Simulation summary

Crystal & Space group & Case & Functional & Remark & Result \\
\hline
amorphous InGaZnO4 with 6.9 OH per nm² & - & surface Zn atom (bonded to 4 O; 2.5 Å below the adsorbate-free surface's top heavy atom) beside the adsorbed product of the step O-H* + AlMe3 → O-AlMe2* + CH4, coverage 0.86 per nm² & r²SCAN on r²SCAN+rVV10 geometries & one small patch, and a learned potential made the glass; the surface is metastable, as it has a lower form; the product may have lower forms & ground-state q_Bader(Zn) 1.31 e; final-state Bader charge of Zn, including the core-hole charge 1.91 e \\
the Σ21 (541)[-111] symmetric tilt grain boundary in diamond-cubic Si & - & - & DFT (PBEsol) & not checked against measurements; may depend on the cell's size & W_sep 2.64 J/m^2 \\
α-quartz silicon(IV) oxide & #154 & N interstitial defect, charge +1, C1 symmetry, atom: the defect's N, with 1 O and 2 Si as neighbours & r2SCAN meta-GGA & - & on-site force constant along the stiffest axis (all other atoms fixed) 72.1 eV/Å²; intermediate principal value of the onsite force-constant tensor Φii (all other atoms clamped) 31.3 eV/Å²; on-site IFC (softest axis, other atoms fixed) 11.0 eV/Å² \\
monoclinic HfO2 & P21/c & Pb on Hf's site, net spin 1 μB at charge +1 and 0 μB at charge 0 & DD-r²SCAN & - & ΔQ (+1/0) 3.35 amu^½ Å; max. atomic displacement, +1/0 0.15 Å \\